We ran PBE on B₃CoNi₂ (Amm2) (+3% biaxial (001) strain at constant perpendicular cell length) and found that its mean distance to the nearest neighbour is 1.962 Å, its shortest distance from Co to its first shell of neighbours is 2.122 Å and its longest distance from Co to its first shell of neighbours is 2.225 Å.
When B₂GaN₂Sb (Cm) (in the unit cell of AlB₂N₂Sb) is calculated with rVV10, the mean distance to the nearest neighbour is 1.653 Å and the mean distance from the Ga site to its 2 nearest neighbours is 2.023 Å.
We ran PBEsol on CN₂Nb₃Ta₃ (P3m1) (-2.25% biaxial (0001) strain at constant perpendicular cell length) and found that its mean distance to the nearest neighbour is 2.137 Å, its shortest distance from Ta to its first shell of neighbours is 2.127 Å and its longest distance from Ta to its first shell of neighbours is 2.145 Å.
We ran PBEsol on PtSe (Fm3̄m) (in the unit cell of PdSe) and found that its mean distance to the nearest neighbour is 2.599 Å and its mean distance from the Pt site to its 6 nearest neighbours is 2.599 Å.
We ran PBE on Sn2Al (I4/mmm) (on the lattice of In2Al) and found that its mean distance to the nearest neighbour is 3.094 Å and its mean distance from the Sn site to its 12 nearest neighbours is 3.291 Å.
We ran PBE on CoMo₂S₄ (C2/m) (+2% biaxial (010) strain at constant perpendicular cell length) and found that its mean distance to the nearest neighbour is 2.361 Å, its shortest distance from Co to its first shell of neighbours is 2.357 Å and its longest distance from Co to its first shell of neighbours is 2.360 Å.
When B₂FeNi (Amm2) (+2% strain along [010], no Poisson relaxation) is calculated with PBEsol, the mean distance to the nearest neighbour is 1.950 Å, the shortest distance from Ni to its first shell of neighbours is 2.070 Å and the longest distance from Ni to its first shell of neighbours is 2.151 Å.
When GeMg₂O₆Ti (R3) (in the unit cell of Mg₂SnGeO₆) is calculated with PBE, the mean distance to the nearest neighbour is 1.946 Å and the mean distance from the Ti site to its 6 nearest neighbours is 2.017 Å.
When AlO₆Y₃ (Cm) ([100], [010] shear strain component = +2.25%) is calculated with PBE, the mean distance to the nearest neighbour is 2.062 Å, the shortest distance from Al to its first shell of neighbours is 1.742 Å and the longest distance from Al to its first shell of neighbours is 1.911 Å.
We ran PBE on a sheet of SnPtS4 (+1% biaxial strain in its plane) and found that its mean distance to the nearest neighbour is 2.444 Å, its height between the outermost atoms is 2.778 Å, its shortest distance from S to its first shell of neighbours is 2.410 Å and its longest distance from S to its first shell of neighbours is 2.599 Å.
When CHf (Fm3̄m) (in the unit cell of TiC) is calculated with PBE, the mean distance to the nearest neighbour is 2.167 Å and the mean distance from the Hf site to its 6 nearest neighbours is 2.167 Å.
When AlMg (R3̄m) (+1.5% strain along [11̄00], no Poisson relaxation) is calculated with PBEsol, the mean distance to the nearest neighbour is 2.975 Å, the shortest distance from Mg to its first shell of neighbours is 2.975 Å and the longest distance from Mg to its first shell of neighbours is 3.069 Å.